| formula | case | method | shortest Y-O distance from the solute [Å] | shortest Y-Al distance from the solute [Å] | Bader charge of the Y solute [e] | Voronoi volume of the Y solute [Å³] |
|---|---|---|---|---|---|---|
| Y substituting for Al at the (10-14) twin boundary in corundum Al2O3 | most stable site, charge 0, one solute atom per 0.67 nm² | r²SCAN | 2.13 | 2.86 | 2.20 | 10.6 |